[r2SCAN+D4] Pt7Te2 (R32): E_form = -0.01 eV/atom
[r2SCAN+rVV10] Ag2HgGeTe4 (I-4): E_form = -0.09 eV/atom
[DFT-r2SCAN] Ti2Ni5Pd (P3m1): E_form = -0.46 eV/atom
[DFT-r2SCAN] Pt2GaGe (Pmn21): E_form = -0.62 eV/atom